Simulation summary

Task: estimate the PBEsol + spin-orbit coupling result for Sc$_{3}$TlB (scandium thallium boride) in Pm-3m, #221.
Answer: EPC constant λ 0.76, percentage of the electron-phonon coupling constant λ from the three lowest branches 16 %, superconducting transition temperature 6.4 K, T$_{c}$^aniso 7.2 K, McMillan T$_{c}$ 7.2 K and superconducting transition temperature from the Allen–Dynes formula 7.5 K

Task: estimate the r²SCAN result for Ca3CrN3 in Cmcm.
Answer: formation energy per atom -1.09 eV atom⁻¹